Computed values

Crystal; Space group; Case; Method; Remark; Result
Si–N hydrolysis of SiH2(NH2)-NHSiH3 (H-rich nitride/polysilazane cluster model) in pure water; -; associative mechanism, in pure water, 3 extra water molecules treated explicitly; ωB97M-V/SMD//B3LYP-D4; this method missed its lab check; "relative Gibbs energy of the pre-reactive complex (25 °C, separated reactants as zero) 15.5 kJ/mol; activation free energy from the separated reactants to the first transition state (Si–O bond formation) at 25 °C 82.6 kJ/mol; Gibbs free energy of the first intermediate (adduct) relative to the separated reactants at 25 °C -12.5 kJ/mol; G(TS2) − G(separated reactants) for H transfer at 25 °C 29.0 kJ/mol; ΔG(separated reactants → adduct Int2) at 25 °C 23.9 kJ/mol; Gibbs energy of the third reaction intermediate (adduct) minus the summed Gibbs energies of the individual reactants at 25 °C 1.1 kJ/mol"
TiN(100) (clean surface); -; "reaction [C4H9S]* + MoF6 → F* + [C4H9S]MoF5 at a full inhibitor layer of butanethiol (bound by BuSH → C4H9S* + ½ H2; 5.6 per nm²), less one molecule per cell,, 1.78 nm² supercell"; r2SCAN+rVV10; "not checked against measurements; the reference layer relaxed to a lower form"; overall energy change of reaction from isolated reactants to isolated products 0.23 eV
ZnO in the P63mc structure containing 8.8×10²⁰ silicon impurities per cubic centimeter on 2.08% of the zinc lattice positions; -; periodically repeated neutral dopants, lattice constants fixed at the undoped r2SCAN values, no SOC; LAK on r2SCAN geometries; not checked against measurements; cell volume times rms matrix element of the dopant potential between conduction states separated by 0.60 Å⁻¹ and lying 1.05 eV from the band edge 30 eV Å³
reaction FeH2(CO)(g) → FeH(CO)(g) + H(g); -; -; r2SCAN-D4//ωB97X-D3(BJ); "not checked against measurements; a ground state's spin is unsure"; bond cleavage energy at 0 K 1.59 eV
amorphous oxide with a metal composition of In:Ga:Zn = 1:1:2; -; O atom (bonded to 1 Ga and 3 Zn at 1.87 to 2.07 Å), defect-free, melt-quenched sample 3; r²SCAN; "such values missed their lab check; a learned potential made the glass"; "electric quadrupole coupling constant C_Q of the O-17 nucleus -2.72 MHz; quadrupolar asymmetry parameter ηQ 0.55"
H-free amorphous silicon oxycarbide with 9 at.% C (Si42C10O64 model); -; reaction Si-O + H2 → Si-H + H-O of one molecule with one Si-O bond, transition state for one 1.67 Å Si–O bond chosen for a low TS energy, attacked Si bonded to 4 O, leaving O bonded to 2 Si with a bond angle of 158°; r2SCAN+rVV10; the glass is a bond-switching model; "q_Bader(attacked Si) 3.21 e; Bader charge on the leaving O atom -1.52 e; net Bader charge on the reacting molecule's attacking H -0.43 e; net atomic charge of the transferred H from Bader analysis 0.38 e"
MoSi2; -; step along [1-10] on the (110) surface, C11b structure, unreconstructed, one layer high, from the vicinal (2 2 -1) surface with terraces 15.6 Å wide, third lowest-energy edge termination in PBEsol at midway chemical potentials, whose least coordinated atom is Mo with 5 neighbours, with 1 fewer Si atom per period than the crystal and its terraces would have, mean over the Si atoms with 8 neighbours within 3.13 Å; PBEsol; -; "outward displacement from the bulk position normal to the vicinal surface -0.03 angstrom; average relative bond-length change Δd/d_bulk -0.1 %"
clean Si(100)-p(2×2) with buckled dimers; -; Si atom (bonded to 2 Cl, and to 2 Si of the surface) of intact adsorbed SiCl2, areal coverage of 0.85 per square nanometer; HSE06 ΔSCF on r2SCAN+rVV10 geometries; "not checked against measurements; at best metastable, as a reacted form is lower"; Si 2p3/2 binding energy shift relative to Si bonded to 2 Cl in gas-phase SiCl2 -3.26 eV
amorphous In-Zn oxide (In:Zn = 1:1); -; O atom (bonded to 3 In and 1 Zn at 2.05 to 2.20 Å), defect-free, quenched sample 2; HSE06 on r2SCAN geometries; "such values missed their lab check; a learned potential made the glass"; electric quadrupole coupling constant C_Q of the O-17 nucleus 1.28 MHz
Sb5 on S-deficient monolayer MoS2 (freestanding, one S vacancy per 16 top S sites); -; non-reacted adsorption configuration; rev-vdW-DF2; "the same calculation in r2SCAN+rVV10 missed its lab check; only one of the forms has an atom in the vacancy; the flat form isn't level"; energy of the heaped or upright form less the flat-lying form -2.32 eV
gas-phase dissociation Ge(O)H2⁺ → GeH2⁺ (as loosely held pieces) + O; -; -; ωB97M-V//ωB97X-D3(BJ); "not checked against measurements; unsure, as CCSD(T) disagrees; the ion is at best metastable"; dissociation energy (T = 0 K) 3.41 eV
rutile (titanium dioxide); -; complex of an Al-on-Ti substitution and a missing O atom, charge 0, spin 1/2, about C1 symmetry, nucleus: O with 2 Ti at 1.81 to 2.08 Å and 1 Al at 1.86 Å, 2.08 Å from the atom with the most spin; PBEsol on HSE06 geometries; -; "isotropic part of the ¹⁷O hyperfine tensor 1.95 MHz; ¹⁷O anisotropic HFCC A_aniso (A∥ = A_iso + 2A_aniso) -0.70 MHz; e²qQ/h for ¹⁷O 1.67 MHz; spin density integrated over the atom's Voronoi cell 0.006 electrons"
amorphous oxide with a metal composition of In:Ga:Zn = 5:1:3; -; "O atom (bonded to 1 In, 1 Ga and 2 Zn; 3.79 Å from the defect) at interstitial H (charge -1; as a hydroxyl; nearest metals Ga at 2.4 Å, In at 2.4 Å, In at 2.7 Å, Ga at 2.9 Å and In at 2.9 Å)"; HSE06 on r2SCAN geometries; "such values missed their lab check; a learned potential made the glass; the structure isn't a minimum in HSE06; metals trap two of the electrons, and in HSE06 such forms are almost never as stable as charge +1; includes a lasting rearrangement of the glass"; electric quadrupole coupling constant C_Q of the O-17 nucleus 2.58 MHz
the aqueous cleavage of the Si-O bond of Si(OH)3-OGa(OH)2(H2O) (a cluster model of a silicate of Ga) by HF with H3O⁺; -; 3 further explicit waters, etchant at 1 mol/L, its parts already together, associative path; LC-ωPBE-D3(BJ)/SMD//B3LYP-D4; "this method missed its lab check; the metal has fewer neighbors than in many solids, so may react far more easily than its film; the metal may hold too few waters; forms with a further bridge, which can be much lower, were left out"; "Gibbs energy of activation at 25 °C taken as the largest increase from the reactants or any preceding minimum 55.5 kJ/mol; log10 of the reaction rate per bond in 1/s from the Eyring equation at 25 °C with the preassociated etchant complex at 1 M 3.1"
amorphous SiO2 film surface with an areal OH density of 4.1/nm²; -; "reaction O-[C3H9Si]* + ZrCl4 → O-ZrCl3* + [C3H9Si]Cl at a full inhibitor layer of (dimethylamino)trimethylsilane (bound by SiMe3(NMe2) + H* → SiC3H9* + C2H7N; 2.8 per nm²), supercell area 1.45 nm², p_gas = 10 Pa"; transition-state theory on HSE06-D3(BJ)//r2SCAN+rVV10; "not checked against measurements; one patch of a glass that a learned potential made; the slab has a lower form; with estimated vibrations"; log10 of the surface reaction rate constant relative to the adsorbed state, k in s⁻¹, T = 250 °C -5.6
trigonal tellurium; -; C interstitial defect, using elemental reference phases for the atomic chemical potentials; HSE06; "an unsure finite-size correction; a lower state may be missing; not checked against measurements"; defect formation energy at the valence band maximum (q = -2) 5.59 eV
pristine RuAl (110) facet; -; Cl atom (bonded to Al and 2 Ru of the surface) of reacted SiH2Cl2 (split into ClSi (on Ru), 2 × H (on Ru) and Cl (on Al and Ru)), areal coverage of 1.00 per square nanometer; PBEsol ΔSCF on r2SCAN+rVV10 geometries; "not checked against measurements; other products may be lower"; Cl 2p3/2 core-electron binding energy shift (ΔCEBE) relative to Cl bound to Si in an isolated SiH2Cl2 molecule once the adsorbate-free substrate's work function is added -2.69 eV
amorphous oxide with a metal composition of In:Ga:Zn = 4:1:1; -; "O atom (bonded to 1 In, 2 Ga and 1 Zn; 2.67 Å from the defect) at an O vacancy holding two H (charge 0; as two H on metals; the missing O was bonded to 3 In and 1 Zn; nearest metals In at 2.1 Å, In at 2.1 Å, In at 2.1 Å, In at 3.3 Å and In at 3.8 Å)"; r²SCAN; "not checked against measurements; a learned potential made the glass; includes a lasting rearrangement of the glass; with the core hole its sign may differ"; "initial-state O 1s core-level shift (CLS) from the mean O binding energy in the defect-free film 0.21 eV; O 1s binding energy shift in the initial-state approximation, relative to the same atom without the defect -0.35 eV"
β-Si3N4(0001) with 6.0 NH2 and 6.0 NH per nm²; -; "band of the antisymmetric C-H stretch of CH3 bonded to O (mixed with the symmetric C-H stretch of CH3 bonded to C; 2 modes per cell) at the reacting site after the step N-H* + Hf(MeCp)2Me(OMe) → N-Hf(MeCp)2(OMe)* + CH4, 1.5 nm² cell"; PBEsol; "not checked against measurements; the product may have lower forms; rough, from few k-points"; in-plane infrared intensity Ix + Iy per cell 54 km/mol
additional C atom in a-Ta2N; -; mean of the supercells, without zero-point correction; RPBE on rescaled r2SCAN geometries; "not checked against measurements; an unconverged hop may be higher; for H in metallic glasses such barriers are mostly above the measured ones; a learned potential made the glass"; "activation energy of permeation (per atom, from diamond) 1.24 eV; Ea,diff 2.42 eV"
non-crystalline ZrO2; -; reaction Zr-O + H2O → Zr-OH + H-O of one molecule with one Zr-O bond, local geometry of one site selected for a low transition state: Zr–O 2.01 Å, Zr–O–Zr 150°, 7 O nearest neighbours at the attacked Zr, 2 Zr at the leaving O; PBE0-D3(BJ) on r2SCAN+rVV10 geometries; a learned potential made the glass; "computed zone-center band gap of the bare supercell before adding the molecule 6.01 eV; computed supercell band gap at Γ with the unreacted molecule nearby 5.77 eV"
SiGe (F-43m) with 6.25% of the Si atoms replaced by Ga (1.5×10²¹ cm⁻³); -; ordered alloy phase, periodic dopants in the neutral charge state, undoped r2SCAN lattice vectors, spin-orbit effects omitted; TASK on r2SCAN geometries; not checked against measurements; "rigid-band EV − EF of the undoped host at the same hole density 0.501 eV; Fermi-level DOS of the undoped crystal in the rigid-band approximation (RBA) at the same hole density p 5e+21 per eV per cm³"
interstitial Be in amorphous Ta2N; -; relaxed from the largest voids, site-averaged; r²SCAN; "this method missed its lab check; a learned potential made the glass; the glass settled further at some sites; single hops understate the barrier to diffusion"; "lowest single-hop migration barrier 1.10 eV; solution energy at the saddle point of the lowest-barrier hop, relative to bulk Be 0.88 eV"
4H-SiC; P63mc; Cr on Si's site, on the quasi-cubic site of Si, net spin 2 μB at charge 0 and 3 μB at charge -1; DD-r2SCAN; such barriers missed their lab check, and real ones can be far lower; activation barrier for capture of an electron at charge 0, Marcus model 0.22 eV